tetragonal Ni₃P / r²SCANh / net moment: 0.00 μB/atom
huntite-type GdFe₃(BO₃)₄ / LDA (remark: in its own antiferromagnetic order) / net moment: 0.00 μB/atom